First-principles data

When a Zn atom (neighbours O at 1.93, 1.95 and 2.02 Å; H at 1.75 Å; nearest metal Zn at 2.67 Å; 1.75 Å from the defect) at an O vacancy with one H 3.3 Å away (charge 0; as H on metal; the missing O was bonded to 4 Zn; the metals nearest to the vacant site are In at 1.8 Å, Zn at 2.0 Å, Zn at 2.1 Å, In at 2.5 Å and Zn at 3.4 Å) in amorphous In-Zn mixed oxide with a molar In-to-Zn ratio of 1:5 is calculated with HSE06 on r²SCAN geometries (remark: not checked against measurements; a learned potential made the glass; it may ionize in a larger cell; the isotropic part lacks core polarization; this form is never the stable one in HSE06), the isotropic part of the ⁶⁷Zn hyperfine interaction is -10.5 MHz, the zinc-67 principal hyperfine parameter A of smallest magnitude is -7.9 MHz, the intermediate-magnitude principal component of the zinc-67 hyperfine interaction is -11.2 MHz and the principal value of A(⁶⁷Zn) with the largest magnitude is -12.4 MHz. When a Zn atom (neighbours O at 1.94, 2.02, 2.06 and 2.10 Å; nearest metal Zn at 2.93 Å; 4.0 Å from the defect) at an O vacancy holding one H (charge 0; as H on metal; the missing O was bonded to 2 In and 2 Zn; nearest metals Zn at 1.8 Å, Zn at 2.1 Å, In at 2.5 Å, In at 2.8 Å and In at 3.1 Å) in amorphous In-Zn oxide (In:Zn = 2:1) is calculated with HSE06 on r²SCAN geometries (remark: not checked against measurements; a learned potential made the glass; it may ionize in a larger cell; the isotropic part lacks core polarization; this form is never the stable one in HSE06), the isotropic part of the ⁶⁷Zn hyperfine interaction is 32.0 MHz, the zinc-67 principal hyperfine parameter A of smallest magnitude is 27.6 MHz, the intermediate-magnitude principal component of the zinc-67 hyperfine interaction is 29.1 MHz and the principal value of A(⁶⁷Zn) with the largest magnitude is 39.4 MHz. We ran LAK on r²SCAN geometries on a Zn atom (neighbours O at 1.86, 1.96 and 2.04 Å; nearest metal Ga at 2.76 Å; 2.26 Å from the defect) at an O vacancy with one H 2.6 Å away (charge 0; as H on metal; the missing O was bonded to 1 Ga and 3 Zn; the metals nearest to the vacant site are Ga at 2.0 Å, Zn at 2.3 Å, Zn at 2.6 Å, Zn at 2.8 Å and Zn at 3.3 Å) in amorphous InGaZnO₄ with a low mass density of 5.53 g cm⁻³ (remark: not checked against measurements; a learned potential made the glass; the structure isn't a minimum in HSE06; it may ionize in a larger cell; the isotropic part lacks core polarization; this form is never the stable one in HSE06) and found that its isotropic part of the ⁶⁷Zn hyperfine interaction is 132 MHz, its zinc-67 principal hyperfine parameter A of smallest magnitude is 125 MHz, its intermediate-magnitude principal component of the zinc-67 hyperfine interaction is 127 MHz and its principal value of A(⁶⁷Zn) with the largest magnitude is 143 MHz. When a Zn atom (neighbours O at 1.94, 1.99 and 2.02 Å; H at 1.58 Å; nearest metal In at 2.95 Å; 1.58 Å from the defect) at an O vacancy holding one H (charge 0; as H on metal; the missing O was bonded to 2 In and 2 Zn; nearest metals In at 1.7 Å, In at 2.1 Å, Zn at 2.5 Å, Zn at 2.7 Å and Zn at 2.9 Å) in amorphous In-Ga-Zn oxide (In:Ga:Zn = 5:1:6) is calculated with LAK on r²SCAN geometries (remark: not checked against measurements; a learned potential made the glass; it may ionize in a larger cell; the isotropic part lacks core polarization; this form is never the stable one in HSE06), the isotropic part of the ⁶⁷Zn hyperfine interaction is 66.4 MHz, the zinc-67 principal hyperfine parameter A of smallest magnitude is 63.6 MHz, the intermediate-magnitude principal component of the zinc-67 hyperfine interaction is 63.7 MHz and the principal value of A(⁶⁷Zn) with the largest magnitude is 72.0 MHz. We ran LAK on r²SCAN geometries on a Zn atom (neighbours O at 1.94, 1.94, 1.96 and 2.06 Å; nearest metal Ga at 2.91 Å; 4.58 Å from the defect) at an O vacancy holding one H (charge 0; as H on metal; the missing O was bonded to 1 Ga and 3 Zn; nearest metals Zn at 1.9 Å, Zn at 2.1 Å, Ga at 2.1 Å, Zn at 3.0 Å and Ga at 3.3 Å) in amorphous Ga-Zn oxide (Ga:Zn = 1:1) (remark: not checked against measurements; a learned potential made the glass; the structure isn't a minimum in HSE06; it may ionize in a larger cell; the isotropic part lacks core polarization; this form is never the stable one in HSE06) and found that its isotropic part of the ⁶⁷Zn hyperfine interaction is 32.0 MHz, its zinc-67 principal hyperfine parameter A of smallest magnitude is 31.4 MHz, its intermediate-magnitude principal component of the zinc-67 hyperfine interaction is 32.1 MHz and its principal value of A(⁶⁷Zn) with the largest magnitude is 32.6 MHz. When a Zn atom (neighbours O at 1.94, 2.02, 2.03 and 2.04 Å; nearest metal In at 3.03 Å; 2.08 Å from the defect) at an O vacancy holding one H (charge 0; as H on metal; the missing O was bonded to 2 Ga and 1 Zn; nearest metals Ga at 1.8 Å, Ga at 1.9 Å, Zn at 2.1 Å, Zn at 3.5 Å and In at 3.7 Å) in a-InGaZnO (In:Ga:Zn = 1:4:1) is calculated with LAK on r²SCAN geometries (remark: not checked against measurements; a learned potential made the glass; it may ionize in a larger cell; the isotropic part lacks core polarization; this form is never the stable one in HSE06), the isotropic part of the ⁶⁷Zn hyperfine interaction is 24.4 MHz, the zinc-67 principal hyperfine parameter A of smallest magnitude is 20.7 MHz, the intermediate-magnitude principal component of the zinc-67 hyperfine interaction is 21.8 MHz and the principal value of A(⁶⁷Zn) with the largest magnitude is 30.8 MHz. When a Zn atom (neighbours O at 1.91, 1.98 and 2.05 Å; nearest metal In at 3.00 Å; 2.16 Å from the defect) at an O vacancy with one H 4.7 Å away (charge 0; as H on metal; the missing O was bonded to 1 In and 2 Zn; the metals nearest to the vacant site are In at 1.6 Å, Zn at 2.2 Å, Zn at 2.4 Å, Zn at 3.1 Å and Ga at 3.4 Å) in a-InGaZnO (In:Ga:Zn = 1:1:2) is calculated with LAK on r²SCAN geometries (remark: not checked against measurements; a learned potential made the glass; it may ionize in a larger cell; the isotropic part lacks core polarization; this form is never the stable one in HSE06), the isotropic part of the ⁶⁷Zn hyperfine interaction is 83.0 MHz, the zinc-67 principal hyperfine parameter A of smallest magnitude is 76.0 MHz, the intermediate-magnitude principal component of the zinc-67 hyperfine interaction is 79.0 MHz and the principal value of A(⁶⁷Zn) with the largest magnitude is 94.0 MHz. When a Zn atom (neighbours O at 1.90 and 1.92 Å; H at 1.65 Å; nearest metal Ga at 2.57 Å; 1.56 Å from the defect) at an O vacancy holding one H (charge 0; as H on metal; the missing O was bonded to 1 Ga and 2 Zn; nearest metals Zn at 1.6 Å, Ga at 1.9 Å, Zn at 1.9 Å, Zn at 3.1 Å and Zn at 3.5 Å) in amorphous Ga-Zn mixed oxide with a molar Ga-to-Zn ratio of 1:5 is calculated with LAK on r²SCAN geometries (remark: not checked against measurements; a learned potential made the glass; it may ionize in a larger cell; the isotropic part lacks core polarization; this form is never the stable one in HSE06), the isotropic part of the ⁶⁷Zn hyperfine interaction is 6.5 MHz, the zinc-67 principal hyperfine parameter A of smallest magnitude is -0.7 MHz, the intermediate-magnitude principal component of the zinc-67 hyperfine interaction is -7.3 MHz and the principal value of A(⁶⁷Zn) with the largest magnitude is 27.4 MHz. We ran DFT (r2SCAN) on a Zn atom (neighbours O at 1.96, 1.99, 2.04 and 2.07 Å; nearest metal Ga at 2.62 Å; 3.15 Å from the defect) at an O vacancy holding one H (charge 0; as H on metal; the missing O was bonded to 3 In; nearest metals In at 2.0 Å, In at 2.1 Å, Ga at 2.4 Å, In at 2.6 Å and Ga at 3.1 Å) in amorphous In-Ga-Zn oxide (In:Ga:Zn = 2:3:1) (remark: not checked against measurements; a learned potential made the glass; it may ionize in a larger cell; the isotropic part lacks core polarization; this form is never the stable one in HSE06) and found that its isotropic part of the ⁶⁷Zn hyperfine interaction is 52.1 MHz, its zinc-67 principal hyperfine parameter A of smallest magnitude is 41.6 MHz, its intermediate-magnitude principal component of the zinc-67 hyperfine interaction is 48.6 MHz and its principal value of A(⁶⁷Zn) with the largest magnitude is 66.1 MHz.